DFT results

InAsF6 (space group R-3)
functional: r²SCAN
modulus of the arsenic nuclear quadrupole coupling e²Qq/h: 2.82 MHz
highest nuclear quadrupole resonance frequency of arsenic: 1.41 MHz
Vzz(F): 19.7 ×10²¹ V/m²
electric field gradient asymmetry η at the fluorine nucleus: 0.09